Simulation summary

1. WCr3, slab cut parallel to the (110) plane, approximately 8 Å thick, with Mo on the outermost Cr sites: DFT-LDA density of states N(E) averaged over approximately EF ± 0.2 eV 0.996 states/eV per atom